Computed values

Task: estimate the rev-vdW-DF2 result for the elementary step CH3C* → CH2C* + H* over the silicon-terminated (021) facet of C49-phase TiSi2 (axis convention a < c < b).
Answer: length of the breaking C-H bond in the transition state 1.48 Å, magnitude of the imaginary vibrational wavenumber at the saddle point, slab kept rigid 821 1/cm, net adsorbate charge at the transition state from Bader analysis -1.50 e and zero-point energy correction to the forward activation energy -0.14 eV